Calculated properties

## rhombohedral Mn2(SeO3)(SeO4) (R3)
r2SCAN+U+rVV10 results
site magnetic moment (max.): 4.16 Bohr magnetons
magnetic polarization J: 0.00 T
magnetic energy difference ΔE = E_other − EFM (lowest-energy other order): -70 meV per magnetic atom

## tetragonal Mn2ZrSi4O12 (P4/nbm)
r2SCAN+U+rVV10 results
site magnetic moment (max.): 4.22 Bohr magnetons
magnetic polarization J: 0.00 T
magnetic energy difference ΔE = E_other − EFM (lowest-energy other order): -2 meV per magnetic atom

## orthorhombic Fr5Co2O7 (Fmm2)
r2SCAN+U results
site magnetic moment (max.): 2.84 Bohr magnetons
magnetic polarization J: 0.00 T
magnetic energy difference ΔE = E_other − EFM (lowest-energy other order): -243 meV per magnetic atom

## monoclinic Mn2As2O7 (C2)
r2SCAN+U results
site magnetic moment (max.): 4.25 Bohr magnetons
magnetic polarization J: 0.00 T
magnetic energy difference ΔE = E_other − EFM (lowest-energy other order): -5 meV per magnetic atom

## Co5Ni2P (Cmcm)
r2SCAN meta-GGA results
site magnetic moment (max.): 2.02 Bohr magnetons
magnetic polarization J: 1.24 T
spin polarization ratio at the Fermi energy (absolute value): 50 %
magnetic energy difference ΔE = E_other − EFM (lowest-energy other order): 98 meV per magnetic atom

## K3CrOF5 (P-1)
r2SCAN+U results
site magnetic moment (max.): 2.40 Bohr magnetons
magnetic polarization J: 0.00 T
magnetic energy difference ΔE = E_other − EFM (lowest-energy other order): -5 meV per magnetic atom

## monoclinic Li2PdF4 (P2_1/c)
r2SCAN meta-GGA results
site magnetic moment (max.): 1.37 Bohr magnetons
magnetic polarization J: 0.00 T
magnetic energy difference ΔE = E_other − EFM (lowest-energy other order): -61 meV per magnetic atom

## rhombohedral Al3CrO6 (R32)
DFT (PBE) results
site magnetic moment (max.): 2.31 Bohr magnetons
magnetic polarization J: 0.00 T
magnetic energy difference ΔE = E_other − EFM (lowest-energy other order): -65 meV per magnetic atom

## hexagonal Hf2Zr3Sb3 (P6_3/mcm)
r2SCAN meta-GGA results
site magnetic moment (max.): 0.21 Bohr magnetons
magnetic polarization J: 0.08 T
spin polarization ratio at the Fermi energy (absolute value): 24 %
magnetic energy difference ΔE = E_other − EFM (lowest-energy other order): 8 meV per magnetic atom

## BaSr3FeO5 (Pmmm)
r2SCAN+rVV10 results
site magnetic moment (max.): 3.24 Bohr magnetons
magnetic polarization J: 0.00 T
magnetic energy difference ΔE = E_other − EFM (lowest-energy other order): -114 meV per magnetic atom

## orthorhombic BaLaRu2O6 (Cmmm)
r2SCAN meta-GGA results
remark: the magnetic order is undecided
site magnetic moment (max.): 0.85 Bohr magnetons
magnetic polarization J: 0.28 T
spin polarization ratio at the Fermi energy (absolute value): 97 %
magnetic energy difference ΔE = E_other − EFM (lowest-energy other order): 4 meV per magnetic atom

## triclinic CsCr2F6 (P-1)
r2SCAN+U results
remark: the magnetic order is undecided
site magnetic moment (max.): 3.11 Bohr magnetons
magnetic polarization J: 0.32 T
magnetic energy difference ΔE = E_other − EFM (lowest-energy other order): -1 meV per magnetic atom